{"formula": "GaN", "case": "Cd-Si pair (CdGa–SiGa), defect charge +1, electron spin 1/2, point symmetry ~C1", "xc": "hybrid DFT (HSE06)", "total spin-up minus spin-down population of the Cd atoms [electrons]": 0.04, "total spin-up minus spin-down population of the Ga atoms [electrons]": -0.03, "total spin-up minus spin-down population of the N atoms [electrons]": 0.99, "total spin-up minus spin-down population of the Si atoms [electrons]": 0.00}
{"formula": "GaP", "sg": "F-43m, cubic", "case": "As substituting for Ga at the P core of a 30° Shockley partial, Burgers vector 1/6⟨112⟩, line along ⟨110⟩, glide plane (111), core structure: glide set, with its core atoms paired along the line, one defect per 15.4 Å of line", "xc": "DFT (r2SCAN)", "remark": "this method missed its lab check in Si", "defect–dislocation interaction energy, attraction counted as positive, Fermi energy 0.29 eV above the valence band edge [eV]": 0.49, "defect–dislocation interaction energy, attraction counted as positive, Fermi energy 1 eV above the valence band edge [eV]": 1.21}
{"formula": "α-cristobalite SiO2(101) surface with 4.9 single silanol groups/nm²", "case": "reaction O-Mg(C5H5)* + N2H4 → O-Mg(NHNH2)* + CpH (co-reactant's ligand exchange; following O-H* + MgCp2 → O-Mg(C5H5)* + CpH; the grafted Mg is bonded to one O and one OH of the surface), cell area 1.63 nm²", "xc": "r2SCAN+rVV10", "remark": "this method missed its lab check on barriers; a lower path may exist; other bonds change too", "reverse barrier from the adsorbed products [eV]": 0.54, "overall kinetic barrier (largest E_later − E_earlier over all pairs of states, counting desorption) [eV]": 1.37}
{"formula": "monoclinic ZrO2", "sg": "P2_1/c, monoclinic", "case": "Zn substitutional on Zr (ZnZr), q = -2, defect density 1×10²⁰ cm⁻³, RTA at 300 K, without phonon-carrier scattering", "xc": "HSE06 (partly with r2SCAN force constants) + T-matrix and Boltzmann transport", "remark": "the same calculation in r2SCAN missed its lab check on dopants that give free carriers; the defect's scattering is probably a little low; the host's anharmonic force constants fit less well than usual", "mean free path below which phonons carry 50% of the heat [nm]": 17}
{"formula": "adsorbate-free W (110) facet", "case": "O atom (in C4H10O2P; bonded to H and P, and to W of the surface) of reacted BuPO3H2 (split into C4H10O2P (on W) and OH (on W)), adsorption density 0.67 nm⁻²", "xc": "PBEsol ΔSCF on r2SCAN+rVV10 geometries", "remark": "not checked against measurements; other products may be lower", "core-level O 1s binding-energy shift (relative to O bonded to H and P in gaseous BuPO3H2, after adding the adsorbate-free surface's work function) [eV]": -1.47}
{"formula": "monoclinic HfO2", "case": "Zr-H pair (Zr_Hf–H_i), charge 0, spin 1/2, about C1 symmetry, nucleus: Zr with 7 O at 2.14 to 2.25 Å and 1 H at 2.34 Å, part of the defect and with the most spin", "xc": "PBEsol on HSE06 geometries", "remark": "this charge is never the stable one", "local spin population from Voronoi analysis [electrons]": 0.367}
{"formula": "amorphous InGaO_x (In/Ga = 1/2)", "case": "O atom (bonded to 1 In and 2 Ga; 3.78 Å from the defect) at interstitial H (charge +1; as a hydroxyl; nearest metals Ga at 2.4 Å, Ga at 2.4 Å, Ga at 3.0 Å, Ga at 3.1 Å and In at 3.4 Å)", "xc": "DFT (r2SCAN)", "remark": "not checked against measurements; a learned potential made the glass; without the cell's charged background, about 0.2 eV higher per unit of positive charge; with the core hole its sign may differ", "initial-state ΔBE(O 1s) vs. the O mean in the defect-free film [eV]": 0.35, "change in the atom's initial-state O 1s binding energy on introducing the defect [eV]": 0.33}
{"formula": "bare Mo(110)", "case": "C atom (in C2H6N; bonded to 3 H and N; one of 2 alike) of the adsorbed product of the step Ti(NMe2)4 → Ti(NMe2)3* + NMe2*, coverage 0.89 per nm²", "xc": "RPBE ΔSCF on r2SCAN+rVV10 geometries", "remark": "not checked against measurements; the product may have lower forms", "core-level C 1s binding-energy shift (relative to C bonded to 3 H and N in gaseous Ti(NMe2)4, a mean over 8 such atoms, after adding the adsorbate-free surface's work function) [eV]": -0.87}
{"formula": "reaction MoO2Cl2(g) + 9 SiH2I2(g) → MoSi2(s) + 2 SiI3OH(g) + 4 SiHI3(g) + SiCl2(g) + 6 H2(g)", "xc": "rev-vdW-DF2", "remark": "this method missed its lab check, putting depositions too far uphill", "reaction energy without zero-point or thermal corrections [eV]": -3.17, "ΔG_rxn (200 °C, each gas at 1 bar) [eV]": -4.33, "ΔG_rxn (300 °C, each gas at 1 bar) [eV]": -4.57, "ΔG_rxn (400 °C, each gas at 1 bar) [eV]": -4.83}
{"formula": "BN", "sg": "F-43m", "case": "O on N's site next to Si on B's site, charge 0, Cs symmetry, atom: the defect's O, with 2 B and 1 Si as neighbours", "xc": "DFT (r2SCAN)", "highest single-atom vibrational wavenumber with all other atoms frozen [1/cm]": 860, "ν̃_E (intermediate-stiffness axis, all other atoms fixed) [1/cm]": 830, "Einstein wavenumber along the softest principal axis (all other atoms fixed) [1/cm]": 538}
{"formula": "solid Mn(C6H5O)(CO)3 (C6H5O has SMILES [O-]C=C1C=CC=C1)", "case": "molecular crystal, space group P21/c, 4 formula units per primitive cell", "xc": "rev-vdW-DF2", "remark": "this method missed its lab check on differences between like compounds; probably too high, as the crystal has no thermal expansion or disorder", "entropy change on sublimation at 298 K and 1 bar [J/(mol K)]": 218}
{"formula": "Nb_3/GaAs(110) (clean surface)", "case": "lowest total energy among the structures sampled, no cluster-surface reaction", "xc": "r2SCAN+rVV10", "remark": "this method missed its lab check; an atom lies within the surface; the flat form isn't level", "Eb = [n E_adatom/slab − E_cluster/slab − (n − 1) E_slab]/n [eV]": 1.19, "formation energy per atom relative to the bulk metal [eV]": 1.30, "per-atom atomisation energy of the adsorbed cluster into gas-phase atoms, leaving the clean slab [eV]": 5.46}
{"formula": "initially bare amorphous InGaZnO4 surface modified by 6.0 added HF per nm²", "case": "recoil ejection of F from the surface, surface-normal outward recoil, Er = 6.129 eV, F with 1 F-Zn / 1 F-In bonds to the surface, 0.38 Å below the topmost atom, lateral cell 1.16 nm², 0 K, one trajectory", "xc": "r2SCAN molecular dynamics", "remark": "the fragment may still share charge with the slab where its flight was stopped; a learned potential made the glass", "ΔE_pot(t = 6.98 fs) [eV]": 0.78, "ΔE_pot(t = 14.68 fs) [eV]": 1.94, "ΔE_pot(t = 21.92 fs) [eV]": 2.74, "ΔE_pot(t = 30.92 fs) [eV]": 3.46, "ΔE_pot(t = 41.42 fs) [eV]": 3.93, "ΔE_pot(t = 53.42 fs) [eV]": 4.11}
{"formula": "threefold-coordinated Si atom bonded to two O and one Si near the interface of SiO2 on Si0.75Ge0.25(110) strained to the in-plane lattice constant of Si", "case": "1.4 Å into the amorphous SiO2 from interface 1, total charge 0, reaction: Si-H + NH3 → Si-NH2 + H2", "xc": "hybrid DFT (HSE06)", "remark": "one path at one site in one model; an end point may not be fully relaxed; not checked against measurements", "energy of the final state with respect to the neutral passivated site alone and a free NH3 molecule [eV]": 0.48}
{"formula": "adsorbate-free Co (0001) facet", "case": "surface Co atom (bonded to 9 Co, and to I of the adsorbate; level with the adsorbate-free surface's top heavy atom; one of 10 alike) beside reacted SiI4 (split into Si (on Co) and 4 × I (on Co)), adsorption density 1.19 nm⁻²", "xc": "r2SCAN on r2SCAN+rVV10 geometries", "remark": "other products may be lower", "ground-state partial charge on Co from Bader analysis [e]": 0.05, "final-state Bader charge of Co, including the core-hole charge [e]": -0.07, "on-site spin magnetic moment μs of Co (ground state, no core hole) [μB]": 1.81, "local spin moment of Co in the presence of the core hole [μB]": 0.50}
{"formula": "MoN", "sg": "Pnma", "case": "interstitial C, C takes a site of N and pushes that atom out, under 1 bar each of CH4 and H2, if no compound forms", "xc": "PBEsol on rescaled r2SCAN geometries", "remark": "not checked against measurements; the defect's cell may have distorted, which slightly raises its energy", "log10 of the carbon solubility (atoms per host atom) at 100 °C": -54.5, "log10 of the carbon solubility (atoms per host atom) at 400 °C": -27.8, "log10 of the carbon solubility (atoms per host atom) at 800 °C": -15.2}
{"formula": "amorphous InZnO_x (In/Zn = 1/5)", "case": "H atom (neighbours Zn at 1.77 Å (which has 3 O), Zn at 1.79 Å (3 O), Zn at 1.89 Å (3 O); nearest O at 2.66 and 2.83 Å) at an O vacancy holding one H (charge +1; as H on metal; the missing O was bonded to 4 Zn; nearest metals Zn at 1.9 Å, Zn at 1.9 Å, Zn at 2.1 Å, Zn at 2.6 Å and Zn at 3.2 Å)", "xc": "LAK on r2SCAN geometries", "remark": "such values missed their lab check, which had only other elements; a learned potential made the glass; the sign means little, as η is near 1", "²H C_Q [MHz]": -0.034, "electric-field-gradient (EFG) asymmetry η": 0.97}
{"formula": "adsorbed H atom on the Al-terminated Al3Ta(110) surface precovered with 3.6 N(CH3)2/nm²", "case": "supercell area of 1.4 nm²", "xc": "RPBE//rev-vdW-DF2", "remark": "the same calculation in rev-vdW-DF2 missed its lab check on clean surfaces", "formation energy relative to H2(g) [eV]": -0.16, "change in adsorbate binding energy from the clean surface (positive = weakened, negative = strengthened) [eV]": -0.31}
{"formula": "gaseous Ag(dmae)", "case": "name: (2-dimethylaminoethoxo)silver", "xc": "G0W0@ωB97X-D3(BJ)//ωB97X-D3(BJ)", "remark": "not checked against measurements", "IE of occupied level 1, numbered from the top with degenerate levels merged [eV]": 7.7, "IE of occupied level 2, numbered from the top with degenerate levels merged [eV]": 9.3, "IE of occupied level 3, numbered from the top with degenerate levels merged [eV]": 11.1, "IE of occupied level 4, numbered from the top with degenerate levels merged [eV]": 11.7, "IE of occupied level 5, numbered from the top with degenerate levels merged [eV]": 12.0, "IE of occupied level 6, numbered from the top with degenerate levels merged [eV]": 12.3}
{"formula": "Cu2O", "sg": "Pn-3m", "case": "Ir on Cu's site", "xc": "DD-RSH-CAM", "remark": "this charge state isn't settled", "shortest Ir–O separation, defect charge +2 [angstrom]": 2.05, "Ir dopant offset from the lattice site at q = +2 [angstrom]": 0.05, "shortest Ir–O separation, defect charge +1 [angstrom]": 1.98, "Ir dopant offset from the lattice site at q = +1 [angstrom]": 0.00, "shortest Ir–O separation, defect charge 0 [angstrom]": 1.99, "Ir dopant offset from the lattice site at q = 0 [angstrom]": 0.00}
{"formula": "CH3CH(CH3)OH* dissociation to CH3CH(CH3)O* + H* on F/Ru(0001) with 11.8 F atoms/nm²", "case": "supercell area of 1.02 nm²", "xc": "r2SCAN+rVV10//rev-vdW-DF2", "remark": "the same calculation in rev-vdW-DF2 missed its lab check on clean surfaces' barriers", "energy barrier for the surface reaction from the adsorbed initial state [eV]": 2.24, "transition-state energy referenced to the vapor-phase reactant [eV]": 0.57, "ETS(covered) − ETS(clean), both relative to the gas phase [eV]": 0.92}
{"formula": "chemisorbed atomic O layer on the Rh(111) surface", "case": "14.2 O atoms per nm²", "xc": "rev-vdW-DF2", "remark": "this method missed its lab check on pure metals", "average O adsorption energy referenced to gaseous H2O less H2, negative if exothermic [eV]": 0.87}
{"formula": "F-terminated Si(100)-(2×1) (one F per dimer atom)", "case": "etch step (*Ge)(*Si)(*SiF)SiF + F2(g) → (*Si)(*SiF)SiF2 + *GeF (F2 breaking the Si-Ge back bond; Ge in place of one of the site's Si neighbours), cell area 1.18 nm²", "xc": "HSE06-D3(BJ)//r2SCAN+rVV10", "remark": "not checked against measurements", "product energy relative to the separated reactants [eV]": -6.19}
{"formula": "Pca21-phase ZrO2 doped with 3.12% La and 3.12% Sc (cation-site basis) and containing 1.56% compensating O vacancies (O-site basis)", "case": "no applied stress, random alloy modelled by one Zr30LaScO63 SQS, single-domain, axis convention: 1 the longest axis, 3 parallel to P on the fluorite-referenced branch", "xc": "hybrid DFT (HSE06)", "remark": "not checked against measurements", "elastic modulus C44 [GPa]": 84, "elastic modulus C55 [GPa]": 74, "elastic modulus C66 [GPa]": 108}